Simulation summary

r2SCAN on HSE06 geometries run on monoclinic HfO2, Ca_Hf–W_Hf complex, charge -1, spin 1/2, about C1 symmetry, nucleus: Hf with 7 O at 2.04 to 2.23 Å, 3.41 Å from the atom with the most spin finished: net unpaired spin inside the atomic Voronoi polyhedron = 0.007 electrons